Calculated properties

amorphous Si3N4 (NH2: 4.3 nm⁻², NH: 4.3 nm⁻²), surface Si atom (bonded to 3 N, and to O of the adsorbate; 2.4 Å below the adsorbate-free surface's top heavy atom) beside reacted CO2 (turned into CH2NO2 (with NH2 from the slab, on Si)), coverage 0.86 per nm² / r2SCAN+rVV10 (remark: one small patch, and a learned potential made the glass; the surface is metastable, as it has a lower form; other products may be lower) / shortest Si–N bond 1.67 angstrom / maximum Si–N bond length 1.70 angstrom / substrate–adsorbate bond distance d(Si–O) 1.68 angstrom